Calculated properties

1. regular Si-Si bond with added 2 H near the interface of SiO2 on relaxed Si0.25Ge0.75(001), distance from interface 2 into the Si0.25Ge0.75: 0.7 Å: HSE06 (remark: one site in one model; not checked against measurements) binding energy (positive if bound) relative to 2 separate atoms of interstitial H 8.6 Å into the Si0.25Ge0.75 (Fermi level at the VBM of Si0.25Ge0.75) 2.33 eV, binding energy (positive if bound) relative to 2 separate atoms of interstitial H 8.6 Å into the Si0.25Ge0.75 (Fermi level at mid-gap of Si0.25Ge0.75) 2.90 eV, binding energy (positive if bound) relative to 2 separate atoms of interstitial H 8.6 Å into the Si0.25Ge0.75 (Fermi level at the CBM of Si0.25Ge0.75) 2.06 eV
2. reaction Ru(C6H6)(tmm)* → Ru(CH2C(CH)CH2)(C6H6)* + H* on Ru(0001) precovered with 7.5 NH per nm², 1.59 nm² cell, tmm: trimethylenemethane: rev-vdW-DF2 (remark: this method missed its lab check on clean surfaces' barriers; the layer has a lower arrangement that the search missed; any barrier to entering the layer is left out) energy of the transition state relative to the gas-phase reactant -0.14 eV
3. bixbyite yttrium oxide, Al-on-Y substitution, charge -1, spin 1/2, on the Y site with 6 O at a mean 2.28 Å, about C1 symmetry, nucleus: Y with 6 O at 2.22 to 2.47 Å, with the most spin: HSE06 (remark: hardly checked against measurements for such a metal; the orbital term is left out, and may be large; the isotropic part lacks core polarization) isotropic ⁸⁹Y hyperfine coupling a -60.3 MHz, axial ⁸⁹Y hyperfine coupling b (A∥ = a + 2b) -3.11 MHz
4. zinc-blende InP (F-43m), Ta on In's site, net spin 0 μB at charge +2 and 1 μB at charge +1: r²SCAN (remark: such barriers missed their lab check, and real ones can be far lower) Marcus capture barrier (electron capture at charge +2) 0.50 eV, classical capture barrier from the configuration-coordinate curves (hole capture at charge +1) 0.15 eV, Marcus capture barrier (hole capture at charge +1) 0.15 eV
5. hydroxylated anatase TiO2 (001) facet with 4.7 singly coordinated OH groups per nm², Ti atom (in C8H25N4Ti; bonded to 4 N, and to O of the surface) of reacted Ti(NMe2)4 (turned into C8H25N4Ti (with H from the slab, on O)), 0.78 nm⁻² coverage: r2SCAN ΔSCF on r2SCAN+rVV10 geometries (remark: its lab check passed, but had no case like this; the real surface's full reconstruction is left out; other products may be lower; less sure for a transition metal in a compound) core-level Ti 2p3/2 binding-energy shift (relative to the substrate's own line) -1.71 eV, initial-state part of the Ti 2p3/2 shift (relative to the substrate's own line) -1.67 eV, final-state (screening) part of the Ti 2p3/2 shift (relative to the substrate's own line) -0.04 eV
6. CuAu-I ordered InGaAs2 (P-4m2), S on As's site next to Zn on Ga's site, In and Ga in alternate (001) planes (the real alloy is mostly random), charge 0, atom: As with 1 Ga at 2.46 Å, 1 Zn at 2.46 Å and 2 In at 2.60 Å, 2.5 Å from the defect: r²SCAN Bader charge of As (ground state) -0.71 e, change in the Bader charge of As (from the perfect crystal) -0.02 e
7. a-SiO2 (4.1 OH/nm²), I atom (in GeI2; bonded to Ge; one of 2 alike) of the adsorbed product of the step O-H* + O-GeI3* → (O)2GeI2* + HI (earlier: GeI4 binds at O-H and loses I as HI), 0.69 nm⁻² coverage: r2SCAN+rVV10 (remark: one small patch, and a learned potential made the glass; the surface is metastable, as it has a lower form; the product may have lower forms) bond length I-Ge 2.49 Å, height above the adsorbate-free surface's top heavy atom 2.3 Å
8. gaseous BH2(NEt2), name: (diethylamino)borane: G0W0@ωB97X-D3(BJ)//ωB97X-D3(BJ) (remark: not checked against measurements) binding energy of occupied level 14 (counted from the highest, with levels of like energy grouped) 21.1 eV, binding energy of occupied level 15 (counted from the highest, with levels of like energy grouped) 23.4 eV, binding energy of occupied level 16 (counted from the highest, with levels of like energy grouped) 24.6 eV, binding energy of occupied level 17 (counted from the highest, with levels of like energy grouped) 28.3 eV